Computed values

r2SCAN+rVV10 gives the etch step (*N)3Si(OH) + H2O(g) + H2O(g) → (*N)2Si(OH)2 + *NH + H2O(g) (H2O breaking the Si-N back bond, with a second H2O as the proton's relay) on amorphous Si3N4 with 4.3 NH2 and 4.3 NH per nm² (at the Si that starts bonded to O at 1.65, N at 1.73, N at 1.78 and N at 1.79 Å, whose 1.78 Å bond breaks, 1.16 nm² cell) (remark: its edge-sharing tetrahedra may be unusually reactive; one patch of a glass that a learned potential made; one site of one small amorphous model; the surface is metastable, as it has a lower form) a length of the new Si-O bond in the product of 1.64 Å and a length of the new N-H bond in the product of 1.01 Å.